| compound | space group | system | functional | remark | ¹⁷O HFC principal value Aii (lowest in magnitude) [MHz] | ¹⁷O principal hyperfine coupling constant (middle by magnitude) [MHz] | ¹⁷O HFC principal value Aii (greatest in magnitude) [MHz] | core contribution to the ¹⁷O Fermi contact term [MHz] |
|---|---|---|---|---|---|---|---|---|
| o-HfO2 | Pca21, #29 | tantalum dopant on a hafnium site neighboring a silicon dopant on a hafnium site, charge -2, spin 1/2, about C1 symmetry, nucleus: O with 2 Hf at 2.01 to 2.21 Å and 1 Ta at 2.09 Å, 2.09 Å from the atom with the most spin | HSE | the electron may be partly the host's own | -3.04 | 5.86 | 7.10 | 0.76 |